Calculated properties

When RuSbTe (P21/c) is measured, the density is 8.87 g/cm³ (arsenopyrite type, 298 K, X-ray density). According to r2SCAN+rVV10, arsenopyrite-type RuSbTe has a D_calc of 8.72 g/cm3, an energy relative to competing phases of -35 meV atom⁻¹ and a cohesive energy per atom of 4.36 eV/atom.
According to an optimally tuned hybrid (PBE-based), Ga2AlAsTe3 (P1, No. 1) has a tuned SR EXX fraction of 30.3 % and a spread of the Wannier function used for tuning of 3.09 Å².
At the DFT (r2SCAN) level, a (011) slab of Cs2Bi2O5 (P1, No. 1) (remark: may be polar) shows a γ_surf of 0.26 J m⁻².
At the DFT (r2SCAN) level, Ta27S50 (P1, No. 1) shows a maximum local magnetic moment of 0.21 Bohr magnetons, a Js of 0.00 T, a magnitude of the spin polarisation of the Fermi-level density of states of 0.00 % and an energetic preference for ferromagnetism over the lowest-lying alternative ordering of -7 meV per magnetic atom.